Computed values

Formula; Symmetry; Case; Theory; Remark; Result
amorphous In-Ga-Zn-O (In:Ga:Zn = 1:2:1); -; O atom (neighbours Ga at 1.82 Å (which has 4 O), In at 2.12 Å (6 O), In at 2.19 Å (5 O)), quenched, defect-free, sample ID 8; HSE06 ΔSCF on r2SCAN geometries; "not checked against measurements; a learned potential made the glass"; O 1s core-level binding energy shift relative to the O average in the defect-free film -0.53 eV
AlN; -; Al monovacancy paired with Sc on the Al site, spin-polarized, total moment 3 μB at charge state 0 and 2 μB at charge state -1; HSE06; the spin is unsure; "generalised configuration coordinate offset ΔQ between the 0 and -1 charge states 1.66 amu^½ Å; peak atomic displacement for the 0/-1 charge-state pair 0.17 Å"
bixbyite In2O3; Ia-3; Zr on the In site paired with Zn on the In site, charge +1, spin 1/2, on the In site with 6 O at a mean 2.19 Å and the In site with 6 O at a mean 2.19 Å, about C1 symmetry, nucleus: Zr with 6 O at 2.06 to 2.19 Å, part of the defect, 6.17 Å from the atom with the most spin; PBEsol on HSE06 geometries; -; "quadrupole interaction constant eQV_zz/h for zirconium-91 32.7 MHz; ∫(ρ↑ − ρ↓) dV over the atom's Voronoi cell 0.000 electrons"
W replacing Ti at the coherent interface between C54-TiSi2(001) and O-terminated α-quartz SiO2(0001); -; one solute in every 0.59 nm², 1:1 surface cells coincident, 0.1° twist, SiO2 lattice strained by -2.9% and -3.4%, axes ordered from a (shortest) to c (longest); PBEsol; "the same calculation in r2SCAN missed its lab check; an idealized interface, with no sites tried inside the SiO2; the conductor would break within itself first; the fracture surfaces are metastable; the bare oxygen-rich face may have a lower form"; Rice-Wang change in cleavage work per impurity atom (negative when embrittling), impurity left on the TiSi2 side of the cleaved interface -0.23 eV
3C-SiC; F-43m; Cu on the C site, uncharged, 3 unpaired e⁻; HSE06 (partly with r2SCAN force constants) + T-matrix; "not checked against measurements; leaves out scattering by the defect's spin or reorientation; from a small supercell, whose images affect the defect strongly"; lowest phonon scattering resonance frequency (sharp or broad) from phase-shift analysis 4.0 THz
gaseous InO; -; name: indium monoxide; binary-encounter-Bethe (BEB) theory on G0W0 levels//ωB97X-D3(BJ); not checked against measurements; electron energy at the ionization cross section maximum 86 eV
Si; -; substitutional Te impurity paired with a substitutional Pt impurity, most favourable atomic arrangement for each defect charge; HSE06; the spin is unsure; "trap level Et − Ev (+/0) 0.63 eV; dε(+1/0)/dP, referenced to the VBM -2 meV/GPa; pressure coefficient of the energy separation from the (+1/0) level up to the CBM -15 meV/GPa"
gas-phase dissociative ionization e⁻ + SbMe2(OSiMe3) → SbMe(OSiMe3)⁺ + CH3 + 2 e⁻; -; -; CCSD(T)//ωB97X-D3(BJ); not checked against measurements; thermochemical onset at 0 K 9.59 eV
Al2O3-covered, gallium-terminated GaAs(001); -; "Ga atom (bonded to 1 O at 2.26 Å and 2 As at 2.58 to 2.65 Å; 0.0 Å from the defect's centre; 0.2 Å into the GaAs from the interface) at a Ga dangling bond (backed by two As and one O) (charge -1; 0.2 Å into the GaAs from the interface) in a stack"; HSE06; "one small model of the interface; includes a wider rearrangement of the stack"; IAO-derived net atomic charge q(Ga) in the ground state 0.14 e
the gas-phase ion-pair formation e⁻ + MoO2Cl2(thf) → MoOCl2(thf)⁺ + O⁻ + e⁻; -; thf: tetrahydrofuran; PBE0-D3(BJ)//ωB97X-D3(BJ); not checked against measurements; thermochemical onset at 0 K 11.13 eV
interstitial-type H defect near the boundary of non-crystalline HfO2 on non-crystalline In2O3; -; 3.2 Å deep in the amorphous In2O3 measured from interface #1, number of bonds: 1 to O for charge +1 e, 1 to In for charge -1 e; HSE06; one site in one model; "net spin magnetic moment in charge state 0 1 Bohr magnetons; H–In bond length, the shortest bond of the H atom, in charge state 0 1.874 Å; net atomic charge on the H atom from IAO population analysis, charge state 0 -0.21 e; largest local magnetic moment by Hirshfeld analysis, on O, charge state 0 0.59 Bohr magnetons"
gas-phase abstraction Ni(tmeda)Cl2 + F → Ni(CH3N(CH2)CH2CH2N(CH3)CH3)Cl2 + HF; -; tmeda: tetramethylethylenediamine; ωB97M-V//ωB97X-D3(BJ); spin-contaminated; "transmission coefficient κ (Eckart tunneling, highest TS, 100 °C) 1; transmission coefficient κ (Eckart tunneling, highest TS, 200 °C) 1; transmission coefficient κ (Eckart tunneling, highest TS, 300 °C) 1; transmission coefficient κ (Eckart tunneling, highest TS, 400 °C) 1"
cubic Y2O3; -; Al on the Y site paired with Al on the Y site, charge -1, spin 1/2, on the Y site with 6 O at a mean 2.28 Å and the Y site with 6 O at a mean 2.28 Å, about C1 symmetry, nucleus: Y with 6 O at 2.27 to 2.35 Å, 3.8 Å from the atom with the most spin; HSE06; -; "∫(ρ↑ − ρ↓) dV over the atom's Voronoi cell 0.093 electrons; s contribution to the site's PAW-sphere spin magnetisation 0.005 electrons; p-orbital spin population in the atom's PAW sphere 0.010 electrons; Nd↑ − Nd↓ in the atom's PAW sphere 0.046 electrons; atomic f spin population ρf (PAW sphere) 0.002 electrons"
GaN; -; F interstitial defect paired with Cd on the Ga site, charge -1, C1 but nearly Cs symmetry, local vibrational mode: the highest of 8, mostly of atoms other than the defect's F; RPBE at r2SCAN's lattice; -; harmonic vibrational frequency 813 cm^-1
interstitial N atom in the subsurface layers of the Co/Si-terminated CoSi(100) slab; -; N adlayer at 5.1 at./nm² (4 at./cell), most weakly held atom buried at its energetically preferred site no more than 2.15 Å down, rest of the layer still on the surface; rev-vdW-DF2; "this method missed its lab check on pure metals; magnetic, but relaxed without spin; reference state: metastable, as a structure with two adatoms bonded lies lower"; relative energy vs. surface N 0.24 eV
2H-WS2 (P63/mmc) with I on 1% of the S sites (3.7×10²⁰ cm⁻³); -; bulk layered crystal, periodic array of neutral dopants, at the undoped r2SCAN+rVV10 lattice, no spin-orbit coupling; LAK on r2SCAN+rVV10 geometries; "not checked against measurements; its carriers are neither clearly free nor bound"; "calculated mean energy of the majority-spin in-gap impurity band above the valence band maximum 1.15 eV; calculated offset from the valence band maximum to the bottom of the majority-spin in-gap dopant band 1.05 eV; calculated upper edge of the majority-spin impurity band in the gap, measured from the valence band maximum 1.19 eV; fractional occupancy f of the majority-spin impurity band within the gap 43 %; dopant (I) contribution to the spin-majority defect band in the gap 10 %; in-gap IB weight on the NN atoms of I (majority spin, ↑) 43 %"
amorphous ZrF4 (a-ZrF4); -; reaction Zr* + 4 F* + 4 CH4(g) → Zr vacancy + Zr(CH3)4(g) + 4 HF(g) at a top Zr atom (originally bonded to 6 F), A = 1.39 nm² per surface cell; rev-vdW-DF2//r2SCAN+rVV10; "r2SCAN+rVV10 missed its lab check on which materials etch; one site of one small amorphous model"; total reaction energy per atom removed 12.21 eV
amorphous SiO2 slab bearing 4.1 OH per square nanometer of surface; -; band of the Si-O stretch of OH bonded to Si (one mode per cell) at the reacting site after the step O-H* + SiMe3Cl → O-SiMe2Cl* + CH4, A_cell = 1.5 nm²; rev-vdW-DF2; "such values missed their lab check in r2SCAN+rVV10; one small patch, and a learned potential made the glass; the product may have lower forms; less sure, as it couples to atoms that were held"; harmonic frequency 888 cm^-1
hydroxylated anatase TiO2(001) surface (4.7 terminal OH/nm²); -; "surface O atom (bonded to Ti, and to Ti of the adsorbate; 0.3 Å above the adsorbate-free surface's top heavy atom) beside the adsorbed product of the step O-Ti(OtBu)3* + H2O → O-Ti(OH)(OtBu)2* + tBuOH (earlier: Ti(OtBu)4 binds at O-H and loses OtBu as tBuOH), adsorbed at a surface density of 0.78 × 10¹⁴ per cm²"; HSE06 ΔSCF on r2SCAN+rVV10 geometries; "its lab check passed, but had no case like this; the real surface's full reconstruction is left out; the product may have lower forms"; "EB(O 1s) (adsorbate-free surface E_vac = 0, calibrated to one experimental line) 535.42 eV; O 1s BE shift from the substrate signal -0.34 eV"
gas-phase protonolysis TS for WO(NH2)3Cl + NH3 → WO(NH2)4 + HCl; -; singlet-state reaction; ωB97X-D3(BJ); -; "forming H–Cl bond length 1.40 Å; Mayer bond order of the forming H-Cl bond 0.74"
reduced-density amorphous InGaZnO4 (ρ = 5.53 g cm⁻³); -; "In atom (bonded to 5 O; 3.65 Å from the defect) at two interstitial H from a split H2 (charge 0; as one H on metal and a hydroxyl; the metals nearest to either H are Zn at 1.6 Å, Ga at 2.4 Å, Zn at 2.5 Å, Ga at 2.6 Å and Zn at 2.7 Å)"; LAK on r2SCAN geometries; "such values missed their lab check, which had only other elements; a learned potential made the glass"; ¹¹⁵In C_Q 119 MHz
Mn_4 adsorbed on C54-phase TiSi2(001), clean surface; -; most stable configuration found, no reaction with the surface; r2SCAN+rVV10; "this method missed its lab check; rests on an intact structure that is metastable against reacting with the surface; its magnetic state differs between methods; the thin slab distorts; the surface is metastable, as it has a lower form"; "island binding energy per atom with respect to well-separated adatoms (> 0 if bound) 0.49 eV; adatom detachment energy (one atom, final state an isolated adatom) 0.46 eV; cohesive energy per atom of the adsorbed cluster, including its bonding to the surface, vs. free atoms (positive = bound) 2.98 eV; E_2 + E_2 − EN (adsorbed clusters, N the total number of atoms) 0.51 eV"
amorphous InGaO_x (In/Ga = 1/1); -; "In atom (bonded to 5 O; 2.58 Å from the defect) at interstitial H (charge +1; as a hydroxyl; nearest metals In at 2.4 Å, Ga at 2.4 Å, Ga at 2.5 Å, In at 2.6 Å and In at 3.8 Å)"; LAK on r2SCAN geometries; "such values missed their lab check, which had only other elements; a learned potential made the glass"; ¹¹⁵In C_Q 180 MHz
MoP; P-6m2; F at a vacancy trap on the P sublattice, 6 Mo and 1 P around the fluorine atom; r2SCAN; -; "partial charge on fluorine from Bader analysis -0.78 e; QTAIM atomic basin volume of F 9.7 Å3"